First-principles data

SnSc₂As in R3̄m by hybrid DFT (HSE06) => formation energy -1.09 eV per atom
Ni₂TiSi₂ in P4/mbm by SOGGA11 => formation energy -0.39 eV per atom
Zn₃HgBeS₅ in R3m by hybrid DFT (HSE06) => formation energy -0.80 eV per atom
ZnCa₂F₆ in P3̄m1 by hybrid DFT (HSE06) => volume per atom 12.0 A^3/atom